{"formula": "HHoSe", "sg": "P6̄m2", "xc": "DFT (PBEsol)", "remark": "not the ground state", "net spin moment [μB/atom]": 1.31}
{"formula": "Mn₅Sc₄Y", "sg": "P4/mmm", "xc": "r2SCAN meta-GGA", "net spin moment [μB/atom]": 1.42}